| formula | symmetry | system | method | remark | result | lab value |
|---|---|---|---|---|---|---|
| Pt2Pd3Ge2Si3 | P3m1 | at 10 GPa | WC | - | density of states within about 0.2 eV of the Fermi level 0.398 states/eV per atom | - |
| TaNbCN | #123 | +3% [001] uniaxial strain | r2SCAN | - | density of states within about 0.2 eV of the Fermi level 0.381 states/eV per atom; mean Fermi velocity 8.483 10⁵ m/s; energy relative to the unstrained cell 17.23 meV/atom; uniaxial stress, positive in tension 16.07 GPa | - |
| ordered Sn0.5Si2Ge1.5C | #8 | - | PBEsol | - | density of states within about 0.2 eV of the Fermi level 0.067 states/eV per atom | - |
| La3GaBr3 | Pm-3m | - | PBEsol | - | density of states within about 0.2 eV of the Fermi level 0.237 states/eV per atom | - |
| B2 CoFe | Pm-3m | - | PBE | - | density of states within about 0.2 eV of the Fermi level 0.685 states/eV per atom; mean Fermi velocity 4.007 10⁵ m/s; spin polarisation near the Fermi level -55.01 %; largest spin moment on one atom 2.794 μB | ordered moment 2.9 μB (for Fe) |
| Al4AsPSe3 | #187 | - | PBE+D3(BJ) | - | density of states within about 0.2 eV of the Fermi level 0.173 states/eV per atom | - |
| BaFe2P2I2 | #71 | +1% strain along [100], no Poisson relaxation | PBEsol | doubtful | density of states within about 0.2 eV of the Fermi level 0.384 states/eV per atom; spin polarisation near the Fermi level 0.56 % | - |
| HfZr4CN4 | #160 | ε_biax = -1.5% in the (0001) plane | vdW-DF2 | - | density of states within about 0.2 eV of the Fermi level 0.317 states/eV per atom | - |
| WIrO6 | #123 | +2.4% strain along [001], no Poisson relaxation | PBEsol | - | density of states within about 0.2 eV of the Fermi level 0.413 states/eV per atom; energy relative to the unstrained cell 13.00 meV/atom; uniaxial stress, positive in tension 12.65 GPa | - |
| RuCoNiSi6 | Imm2 | - | PBE | - | density of states within about 0.2 eV of the Fermi level 0.355 states/eV per atom | - |
| SrAu5 | P6/mmm | -1.5% uniaxial strain along [0001] | PBE | - | density of states within about 0.2 eV of the Fermi level 0.386 states/eV per atom; uniaxial stress, positive in tension -1.352 GPa | - |
| ZrW2N3 | #139 | - | r2SCAN+SOC | - | density of states within about 0.2 eV of the Fermi level 0.484 states/eV per atom | - |
| PtAuZn2Ge2 | #166 | - | RPBE | - | density of states within about 0.2 eV of the Fermi level 0.344 states/eV per atom | - |
| Pt4CoAl3 | #156 | cell parameters taken from Rh4CoAl3 | PBE | - | density of states within about 0.2 eV of the Fermi level 0.625 states/eV per atom; spin polarisation near the Fermi level -25.52 %; largest spin moment on one atom 0.933 μB | - |
| ordered In0.5Ga0.5As0.5Sb0.5 | #160 | ε_biax = +1.5% in the (0001) plane | LDA | - | density of states within about 0.2 eV of the Fermi level 0.104 states/eV per atom; energy relative to the unstrained cell 3.682 meV/atom; mean in-plane stress, positive in tension 1.463 GPa | - |
| Cu2NiAl | F-43m | at 10 GPa | LDA (VWN) | - | density of states within about 0.2 eV of the Fermi level 0.385 states/eV per atom; mean Fermi velocity 8.389 10⁵ m/s | - |
| NiPd | #221 | - | PBE | - | density of states within about 0.2 eV of the Fermi level 1.488 states/eV per atom; mean Fermi velocity 2.715 10⁵ m/s; spin polarisation near the Fermi level -63.71 %; largest spin moment on one atom 0.803 μB; energy relative to the P4/mmm structure 39.41 meV/atom | - |
| TiRuCoNi | #216 | - | PBE+rVV10L | - | density of states within about 0.2 eV of the Fermi level 0.844 states/eV per atom; mean Fermi velocity 1.550 10⁵ m/s; spin polarisation near the Fermi level -63.28 %; largest spin moment on one atom 1.808 μB | - |
| Ca2PdO2Cl2 | I4/mmm | - | MS2 | doubtful | density of states within about 0.2 eV of the Fermi level 0.141 states/eV per atom | - |
| Li3In | #225 | +1.5% [110] uniaxial strain | PBE | - | density of states within about 0.2 eV of the Fermi level 0.403 states/eV per atom; mean Fermi velocity 8.432 10⁵ m/s; energy relative to the unstrained cell 0.360 meV/atom; uniaxial stress, positive in tension 0.557 GPa | - |
| MgZn5As4 | P-42m | - | PBE | doubtful | density of states within about 0.2 eV of the Fermi level 0.166 states/eV per atom | - |
| IrNiCu4Ga4 | #99 | -1.5% [001] uniaxial strain | PBEsol | - | density of states within about 0.2 eV of the Fermi level 0.446 states/eV per atom; energy relative to the unstrained cell 0.375 meV/atom; uniaxial stress, positive in tension -0.651 GPa | - |
| Sc3TiN4 | #221 | +3% strain along [111], no Poisson relaxation | PBE | - | density of states within about 0.2 eV of the Fermi level 0.169 states/eV per atom | - |
| IrRu3Si4 | #6 | cell parameters taken from IrNi3Si4 | PBEsol | - | density of states within about 0.2 eV of the Fermi level 0.610 states/eV per atom | - |